- CuZr₄N₂ (#63): r2SCAN meta-GGA states at the Fermi level per eV per atom of its element (Zr 4d) 0.54, states at the Fermi level per eV per atom of its element (Cu 3d) 0.14, states at the Fermi level per eV per atom of its element (N 2p) 0.085
- Sc6Ni13Ga4 (Im-3m): r2SCAN meta-GGA states at the Fermi level per eV per atom of its element (Sc 3d) 0.43, states at the Fermi level per eV per atom of its element (Ni 3d) 0.36, states at the Fermi level per eV per atom of its element (Ga 4s) 0.039, states at the Fermi level per eV per atom of its element (Ga 4p) 0.43
- ZnCu₅Pd₆ (#65): r2SCAN meta-GGA states at the Fermi level per eV per atom of its element (Pd 4d) 0.16, states at the Fermi level per eV per atom of its element (Cu 3d) 0.15, states at the Fermi level per eV per atom of its element (Zn 3d) 0.005
- In₆Rh₄Ca (#121): r2SCAN meta-GGA states at the Fermi level per eV per atom of its element (Ca 3d) 0.33, states at the Fermi level per eV per atom of its element (Rh 4d) 0.51, states at the Fermi level per eV per atom of its element (In 5s) 0.057, states at the Fermi level per eV per atom of its element (In 5p) 0.52
- AlZnNiCo (#99): r2SCAN meta-GGA states at the Fermi level per eV per atom of its element (Co 3d) 0.32, states at the Fermi level per eV per atom of its element (Ni 3d) 0.44, states at the Fermi level per eV per atom of its element (Zn 3d) 0.012, states at the Fermi level per eV per atom of its element (Al 3p) 0.16
- La2FeRuSi2 (P-4m2): r2SCAN meta-GGA states at the Fermi level per eV per atom of its element (La 5d) 0.89, states at the Fermi level per eV per atom of its element (La 4f) 0.073, states at the Fermi level per eV per atom of its element (Fe 3d) 0.91, states at the Fermi level per eV per atom of its element (Ru 4d) 0.41, states at the Fermi level per eV per atom of its element (Si 3p) 0.21
- V2RuRh3 (P2/m): r2SCAN meta-GGA states at the Fermi level per eV per atom of its element (V 3d) 1.04, states at the Fermi level per eV per atom of its element (Ru 4d) 0.81, states at the Fermi level per eV per atom of its element (Rh 4d) 0.43
- Y3Pt4Si4 (Immm): r2SCAN meta-GGA states at the Fermi level per eV per atom of its element (Y 4d) 0.46, states at the Fermi level per eV per atom of its element (Pt 5d) 0.20, states at the Fermi level per eV per atom of its element (Si 3p) 0.25
- PtCa (#194): r2SCAN meta-GGA states at the Fermi level per eV per atom of its element (Ca 3d) 0.21, states at the Fermi level per eV per atom of its element (Pt 5d) 0.12
- Al₅Ba₆N (#167): r2SCAN meta-GGA states at the Fermi level per eV per atom of its element (Ba 5d) 0.60, states at the Fermi level per eV per atom of its element (Al 3p) 0.42, states at the Fermi level per eV per atom of its element (N 2p) 0.079
- alpha-V₅As₃: r2SCAN meta-GGA states at the Fermi level per eV per atom of its element (V 3d) 0.95, states at the Fermi level per eV per atom of its element (As 4s) 0.010, states at the Fermi level per eV per atom of its element (As 4p) 0.073
- Y4AlSeS2 (P2/m): r2SCAN meta-GGA states at the Fermi level per eV per atom of its element (Y 4d) 0.54, states at the Fermi level per eV per atom of its element (Al 3p) 0.37, states at the Fermi level per eV per atom of its element (Se 4p) 0.076, states at the Fermi level per eV per atom of its element (S 3p) 0.066